Crystal  Case  Method  Remark  Elastic constant C44 [GPa]  Elastic constant C55 [GPa]  Elastic constant C66 [GPa]
Ge- and Ce-codoped o-Hf₀.₅Zr₀.₅O₂ (Pca2₁), Ge at 6.25% and Ce at 6.25% of the cation sublattice  stress-free, one quasi-random Hf14Zr14Ge2Ce2O64 cell, single domain, axis 1 the long one and 3 along the polarization as counted from fluorite  LDA  not checked against measurements  78  71  109